{"compound": "BeAl2SiN4", "space_group": "I-42m", "method": "G0W0 from r2SCAN, before the exciton", "calculated G₀W₀ quasiparticle gap (excitonic effects neglected) [eV]": 5.51}
{"compound": "CdGeN2", "space_group": "Pna2_1", "method": "G0W0 from r2SCAN, before the exciton", "calculated G₀W₀ quasiparticle gap (excitonic effects neglected) [eV]": 2.28}
{"compound": "chalcopyrite LiGaTe2", "method": "G0W0 from r2SCAN, before the exciton", "calculated G₀W₀ quasiparticle gap (excitonic effects neglected) [eV]": 2.98}
{"compound": "Li2MgO2", "space_group": "P-3m1", "method": "G0W0 from r2SCAN, before the exciton", "calculated G₀W₀ quasiparticle gap (excitonic effects neglected) [eV]": 8.36}